DFT results

At the GGA-PBE level, Cd12Se9Te2S [Cm] shows a reciprocal of the direction-averaged inverse hole effective mass of 0.188 m_0 and an enthalpy of mixing ΔH_mix from the Cm end members Cd4Se3Te and Cd4Se3S of -2.035 meV/atom.

According to CHGNet 0.3.0 (machine-learned potential), a tetragonal TaTe4(110) slab [P4/mcc] (9.2 Å film) has a γ_surf of 0.01 J/m2.

According to r²SCAN+D3(BJ), Sb replacing Te (Sb(Te)) (site 8 of 8) in monoclinic WMo2SnTe8 [Pm] (1 in 16) has an a of 6.383 Å, a b of 3.555 Å, a lattice parameter c of 13.98 Å, an average of the 3 shortest interatomic distances from the doping site of 2.789 Å and a lattice volume change on a per-atom basis of -1.425 %.

At the GGA-PBEsol level, a rhombohedral ordered Cd0.5Zn0.5O(11-20) slab [R3m] (8.4 Å film) shows an electron affinity χ of 4.96 eV.